DFT results

At the r2SCAN+SOC level, Sr2PbS3 (space group P-3m1) shows a mh* (harmonic average over directions) of 0.490 m_0.
At the DFT (PBEsol) level, Rb2MnCl5Br (space group I4mm) (remark: doubtful) shows a mh* (harmonic average over directions) of 1.187 m_0.
At the DFT (PBEsol) level, BaCdSe2 (space group P63/mmc) shows a mh* (harmonic average over directions) of 0.283 m_0, a shear modulus (VRH average) of 17.31 GPa, a modulus of elasticity (Hill average) of 46.70 GPa, a c11 of 71.42 GPa and a c12 of 45.08 GPa.
At the DFT (PBEsol) level, SrHN (space group I4mm) shows a mh* (harmonic average over directions) of 0.793 m_0, a shear modulus (VRH average) of 24.84 GPa, a modulus of elasticity (Hill average) of 65.72 GPa, a c11 of 132.5 GPa and a c12 of 28.07 GPa.